First-principles data

HfGeO4 [P-4m2, No. 115]
functional: HSE06@PBE
calculated smallest direct gap: 2.727 eV